Simulation summary

AsH3 on fluorinated bixbyite Y2O3(111) (3.1 bridging F/nm²) (undissociated, 0.52 molecules/nm²) was studied in r²SCAN+rVV10 (remark: not checked against measurements), where its adsorption energy E_ads (negative = exothermic) equals -0.51 eV.

Within HISS, V_O–H complex near the a-Al2O3/a-SiO2 interface (within non-crystalline Al2O3, 5.2 Å from interface no. 1) (remark: one site in one model; a metastable level in HSE06; the glass itself may hold the carrier; includes a wider rearrangement of the stack; its depth differs with its charge; the same calculation in HSE06 missed its lab check) is found to have a thermodynamic charge-state transition energy (+1/0) measured from the valence band top of amorphous Al2O3 of 6.20 eV.

A N–Mg defect pair (N_O–Mg_Zr) in baddeleyite (zirconia) (charge +2, spin 1/2, on the O site with 3 Zr at a mean 2.09 Å, about C1 symmetry, nucleus: Zr with 7 O at 2.04 to 2.47 Å, 3.54 Å from the atom with the most spin) was studied in r²SCAN on HSE06 geometries (remark: the isotropic part is numerically unsure by about 3 MHz; the isotropic part lacks core polarization; in a test radical the isotropic part was over 25% off the all-electron value), where its a_iso(⁹¹Zr) equals -4.21 MHz.

Nb diffusion along the coincidence interface of Cu(111) with β-Si3N4(0001) (matched at 9:1 surface cells, rotated by 0°, Si3N4 strained by -0.3% and -0.3%) was studied in r2SCAN (remark: this method missed its lab check; an idealized interface), where its migration energy of the Nb–vacancy pair on Cu sites along [-101] equals 1.57 eV and its migration energy of the Nb–vacancy pair on Cu sites along [1-21] equals 1.57 eV.

Within r²SCAN with half a core hole, an O atom (neighbours Ga at 1.80 Å (which has 4 O), In at 2.02 Å (6 O), In at 2.22 Å (7 O)) in amorphous indium-gallium oxide (1:2 In:Ga) (undefected host, quenched structure no. 7, broadening width 1 eV, energies corrected to reproduce the experimental peak in ZnO) (remark: not checked against measurements; a learned potential made the glass) is found to have an O K-edge σ_abs at peak 1 of 4 of 0.89 Mb, a X-ray absorption cross-section σ at the 2nd of 4 O K-edge peaks of 0.89 Mb, an oxygen K-edge X-ray absorption cross section at peak 3 of 4 of 0.77 Mb and a σ_abs at the 4th of 4 O K-edge maxima of 0.44 Mb.

A Zn atom (with a share of the trapped electrons; neighbours O at 1.93, 1.97 and 2.16 Å; nearest metal Zn at 2.38 Å; 1.95 Å from the defect) at an O vacancy (charge 0; the missing O was bonded to 5 Zn; nearest metals Zn at 1.9 Å, Zn at 2.0 Å, Zn at 2.1 Å, Zn at 2.4 Å and Zn at 2.6 Å) in amorphous gallium-zinc oxide (1:5 Ga:Zn) was studied in r2SCAN (remark: such values missed their lab check; a learned potential made the glass), where its nuclear quadrupole coupling constant C_Q of ⁶⁷Zn equals 23.2 MHz and its asymmetry parameter η of the electric field gradient tensor equals 0.46.

Within HSE06, Cl at an outer S lattice site in unsupported single-layer TiS3 (remark: a lower bound, as the guest's own compounds aren't counted; not checked against measurements) is found to have a neutral dopant formation energy in Ti-rich conditions with Cl2(g) as the Cl reference of -1.08 eV and a neutral dopant formation energy in S-rich conditions with Cl2(g) as the Cl reference of 0.41 eV.

Within PBEsol on HSE06 geometries, W on Ga's site with added H (charge +3; spin moment 1 μB; 6.8 Å into the amorphous InGaZnO4 from the interface; nearest its centre are O at 1.1 Å, H at 1.5 Å and W at 1.5 Å) in a stack of amorphous SiO2/amorphous InGaZnO4 heterostructure (remark: atoms' shifts narrowly missed their lab check; one small model of the interface; includes a wider rearrangement of the stack; an unsure alignment) is found to have an initial-state contribution to the defect-induced Ga 2p binding-energy shift of an atom 2.7 Å from the defect's center of 0.79 eV, an initial-state contribution to the defect-induced In 3d binding-energy shift of an atom 2.8 Å from the defect's center of 0.91 eV, an initial-state contribution to the defect-induced O 1s binding-energy shift of an atom 3.0 Å from the defect's center of 0.49 eV, an initial-state contribution to the defect-induced O 1s binding-energy shift of an atom 3.2 Å from the defect's center of 1.16 eV, an initial-state contribution to the defect-induced O 1s binding-energy shift of an atom 3.3 Å from the defect's center of 1.47 eV and an initial-state contribution to the defect-induced Zn 2p binding-energy shift of an atom 3.3 Å from the defect's center of 0.37 eV.

an antiparallel bilayer of GaSe-type InTe sliding from AbbA BaaB to AbbA CbbC stacking (sites lettered from the bottom, anions in capitals) was studied in LDA (remark: not checked against measurements), where its lattice constant set equal to that of the freestanding monolayer equals 4.236 Å, its sliding barrier out of AbbA CbbC stacking equals 35.82 meV per unit cell, its sliding barrier per area (out of AbbA CbbC stacking) equals 2.305 meV/Å², its sliding barrier height leaving AbbA BaaB stacking equals 23.21 meV per unit cell and its peak interlayer shear stress (out of AbbA CbbC stacking) equals 499 MPa.

Within HSE06, an O vacancy with added NH near the interface of nitrided SiO2 on the polar faces of 4H-SiC (0.9 Å into the amorphous SiO2 from interface 1, the Si face, (0001), of 4H-SiC against nitrided SiO2) (remark: one site in one model; the passivant doesn't stay bonded at the defect; this method missed its lab check) is found to have a Fermi contact coupling of 29Si at the atom carrying the most spin, charge state -1 of -573.7 MHz.

Within r2SCAN, an O atom (bonded to 2 In and 1 Ga at 1.86 to 2.11 Å) in amorphous indium gallium zinc oxide with an atomic ratio of In:Ga:Zn = 1:1:2 (defect-free, melt-quenched sample 7) (remark: such values missed their lab check; a learned potential made the glass) is found to have a ¹⁷O quadrupolar coupling constant C_Q of 4.52 MHz and an asymmetry parameter η of the electric field gradient tensor of 0.26.

Within r2SCAN, an ordered alloy with Mn on 1 of 8 Ga sites in GaAs (space group F-43m) (neutral Ga7MnAs8 cell of symmetry F-43m, in shear on (111) along [11-2], other stresses relaxed) is found to have a total magnetic moment per 16-atom cell at 17.5% shear strain of 4.03 μB, a total magnetic moment per 16-atom cell at 21% shear strain of 4.06 μB, a total magnetic moment per 16-atom cell at 24.5% shear strain of 4.09 μB, a total magnetic moment per 16-atom cell at 28% shear strain of 4.1 μB, a total magnetic moment per 16-atom cell at 31.5% shear strain of 4.1 μB and a total magnetic moment per 16-atom cell at 33.3% shear strain of 4.09 μB.